Calculated properties

hydrolytic Ge–N bond scission by H2O in aqueous solution (oxidised germanium nitride surface modelled as a GeF<sub>3</sub>-NH<sub>2</sub> cluster) (3 further explicit waters, in pure water, associative path) was studied in ωB97M-V/C-PCM//B3LYP-D4 (remark: this method missed its lab check), where its ΔG‡(25 °C, largest rise from reactants or any earlier minimum) equals 84.7 kJ mol⁻¹ and its log10 of the reaction rate per bond in 1/s from the Eyring equation for pure water at 25 °C equals -2.0.